## Gd2V2O7 (P-1)
a test of r2SCAN+U's magnetic order (no splitting calculated) results
remark: not an altermagnet
HSE06 mean altermagnetic band splitting: 0.000 eV

## cubic iron digermanide (No. 225)
DFT (r2SCAN) results
volume per atom: 16.1 Å³/atom

## alpha-cobalt (No. 194), (10-10) surface
DFT (r2SCAN) results
work function: 4.74 eV
lab value: Co (hcp, P63/mmc): work function = 5 eV

## rhombohedral InSnSiSb (No. 160)
r2SCAN+rVV10 results
density ρ: 5.18 g/cm³
decomposition energy (negative if stable): 138 meV atom⁻¹
cohesive energy E_c: 3.39 eV per atom
DOS at E_F: 0.01 per eV per atom